First-principles data

Crystal; Space group; Case; Functional; Remark; E_f [eV]
ZnMg₂O₃; P1̄, No. 2; neutral V_Mg (site 1 of 2), 24-atom cell, μi = μi(pure element); LAK; doubtful: it includes the strain energy of another functional's geometry; 8.2
B2 RuTi; Pm3̄m, No. 221; neutral V_Ti, Ti-rich environment, 32 atoms per supercell; PET-MAD-S 1.6 (machine-learned potential); -; 3.8
La₂H₅; I4₁/amd, No. 141; neutral V_La, La-rich environment, 28 atoms per supercell; DFT (PBEsol); -; 3.5
Nb₃TaP₄; C2, No. 5; neutral V_Nb (site 2 of 2), 32-atom cell, μi = μi(pure element); DFT (PBEsol); -; 4.9
Ga₂TeSe; -; neutral V_Ga (next to 1 Ga and 3 Te) in a sheet, 36-atom cell, μi = μi(pure element); DFT (PBE); doubtful: it includes the strain energy of another functional's geometry; 2.2
SnZnCdO₄; Imma, No. 74; neutral Cd_Sn, 28-atom cell, μi = μi(pure element); MACE-MPA-0 (machine-learned potential); -; 3.6
SnSiO4; P2; neutral Sn vacancy (site 1 of 2), 36-atom cell, from the pure elements; r2SCAN meta-GGA; doubtful: it includes the strain energy of another functional's geometry; 9.1
ZrHf₂Se₃Te₃; P3m1, No. 156; neutral V_Zr, 36-atom cell, μi = μi(pure element); PET-OMAD-S (machine-learned potential); doubtful: it includes the strain energy of another functional's geometry; 4.8